First-principles data

[Ru(C3H3O4)(H2O)4]²⁺ dissolved in water, octahedral, doublet, ligand bound by 2 carboxyl O, protonated at carboxyl O; ligand, in any protonation state: malonate / B3LYP-D4/C-PCM with 12 explicit outer waters / mean bond length from Ru to the ligand's carboxyl O 2.022 Å / mean bond length from Ru to water 2.056 Å / number of hydrogen bonds donated to the outer waters 9 / number of hydrogen bonds accepted from the outer waters 0.00